Calculated properties

compound  space group  system  method  remark  result
ZrNi3As2  C2/m  (11-3) surface, no spin  r2SCAN+rVV10  -  work function φ 4.61 eV
Zr4AlN2  Cmcm  -  DFT (r2SCAN)  -  elongation ratio of the Wulff shape 1.07; Wulff shape flatness 1.02; Wulff area fraction of the main facet family 34 %; average surface energy of the equilibrium crystal shape 1.889 J/m^2; energy of formation of a 5 nm nanocrystal -1.048 eV/atom; Wulff crystal sphericity 0.94
CdCa2P2  No. 36  (001) face  r2SCAN+rVV10  may be polar  γ_surf 0.97 J/m^2
In2Hg3Se6  No. 146  -  r2SCAN+rVV10  -  D_calc 6.82 g/cm^3; formation energy ΔEcp relative to the most competing phases 22 meV/atom; cohesive energy 2.58 eV/atom